Calculated properties

Compound, Space group, System, Method, Remark, Result
gas-phase reaction Pd(nacnac)2 → Pd(nacnac) + nacnac, -, "nacnac: N,N'-dimethyl-2,4-pentanediiminato", ωB97M(2)//PBE0-D3(BJ), not checked against measurements, bond-breaking enthalpy at 298 K 335.2 kJ/mol
W, Im-3m, "coherent twin boundary on (112), under 3% compressive strain along the plane's normal, counting the work against that constant stress", PBEsol on r2SCAN geometries, not checked against measurements, planar fault energy 893 mJ/m²
a-InGaZnO4 functionalized with OH at 6.9 groups/nm², -, "surface Ga atom (bonded to 3 O, and to O of the adsorbate; 1.3 Å below the adsorbate-free surface's top heavy atom) beside intact adsorbed CO2, θ = 0.86 nm⁻²", HSE06 ΔSCF on r2SCAN+rVV10 geometries, "its lab check passed, but had no case like this; one small patch, and a learned potential made the glass; the surface is metastable, as it has a lower form; at best metastable, as a reacted form is lower; a bond of the surface opens", ΔBE(Ga 2p3/2) vs. the substrate peak 0.75 eV
bare Co(0001) slab, -, "C atom (in CH3Al; bonded to 3 H and Al) of reacted AlMe3 (split into CH3Al (on Co) and 2 × CH3 (on Co)), θ = 1.19 nm⁻²", r2SCAN+rVV10, other products may be lower, carbon–hydrogen bond length 1.09 Å; carbon–aluminum bond length 1.95 Å; perpendicular height above the outermost heavy atom of the adsorbate-free substrate 3.9 Å
gaseous V(OMe)4⁻, -, "triplet, anion of: tetramethoxovanadium", PBE0-D3(BJ)//ωB97X-D3(BJ), "the singlet is spin-contaminated, so the true gap is probably about twice this", S–T gap E_singlet − E_triplet (without ZPVE) 0.55 eV
amorphous HfO2 with 6.7 OH per nm², -, "reaction O-H* + Ru(EtCp)2 → O-Ru(EtCp)* + EtCpH (Ru(EtCp)2 = bis(ethylcyclopentadienyl)ruthenium) at a full inhibitor layer of (dimethylamino)trimethylsilane (bound by SiMe3(NMe2) + H* → SiC3H9* + C2H7N; 2.5 per nm²), 1.19 nm² cell, gas at 10 Pa", transition-state theory on r2SCAN+rVV10, not checked against measurements; an unconfirmed saddle; one patch of a glass that a learned potential made; with estimated vibrations, Arrhenius activation energy of the surface reaction starting from the adsorbed state at 250 °C 3.06 eV; log10 of the pre-exponential factor for the reaction from the adsorbed state in s⁻¹ at 250 °C 12.5; log10 of the rate constant from the adsorbed state in s⁻¹ at 250 °C -17.0; log10 of the fraction of impinging molecules that react at 250 °C -27.7
amorphous oxide with a metal composition of In:Ga:Zn = 1:4:1, -, "In atom (with a share of the trapped electrons; neighbours O at 2.13, 2.17, 2.20 and 2.63 Å; nearest metal In at 2.92 Å; 4.36 Å from the defect) at interstitial H (charge -1; as a hydroxyl; nearest metals Ga at 2.4 Å, Zn at 2.6 Å, In at 2.8 Å, In at 2.9 Å and Ga at 3.2 Å)", DFT (r2SCAN), "such values missed their lab check, which had only other elements; a learned potential made the glass; metals trap two of the electrons, and in HSE06 such forms are almost never as stable as charge +1", ¹¹⁵In nuclear quadrupole coupling constant (C_Q) -269 MHz; η_Q 0.56
the gas-phase dissociative ionization e⁻ + SiCl3(NMe2) → SiCl2(NMe2) + Cl⁺ + 2 e⁻, -, -, ωB97M-V//ωB97X-D3(BJ), not checked against measurements, thermodynamic threshold energy at 0 K 17.79 eV
"cubic rocksalt (B1) AlN with zinc and titanium substituting 16.7% and 16.7% of the cations, respectively", -, "stress-free, Al32Zn8Ti8N48 SQS supercell, one configuration", r2SCAN+rVV10, -, mean net Bader charge of Al 2.54 e; mean net Bader charge of Ti 2.10 e; mean net Bader charge of Zn 1.21 e; mean net Bader charge of N -2.24 e
"substrate-free Hf0.5Zr0.5O2 film 8 cation layers thick, cut parallel to the (011) plane of the monoclinic P21/c crystal", -, "interleaved Hf and Zr planes, top and bottom surfaces each with 3 H2O adsorbed per 38 Å² cell", one-shot HSE06 on r2SCAN+rVV10 orbitals and geometries, not checked against measurements, total energy referenced to the bulk monoclinic (P21/c) crystal and isolated H2O molecules at T = 0 K -40.1 meV per cation
gaseous SiOF2, -, name: difluorooxosilicon, CCSD(T)//ωB97X-D3(BJ), -, vertical IP 12.27 eV; first adiabatic ionization energy 11.66 eV
gas-phase silylation reaction SiH2Cl2 + SiH4 → SiH3SiHCl2 + H2, -, -, transition-state theory with Eckart tunneling on PBE0-D3(BJ)//ωB97X-D3(BJ), not checked against measurements, "log10 k at 100 °C (high-pressure limit, k in cm³ molecule⁻¹ s⁻¹) -47.2; log10 k at 200 °C (high-pressure limit, k in cm³ molecule⁻¹ s⁻¹) -40.0; log10 k at 300 °C (high-pressure limit, k in cm³ molecule⁻¹ s⁻¹) -35.2; log10 k at 400 °C (high-pressure limit, k in cm³ molecule⁻¹ s⁻¹) -31.8"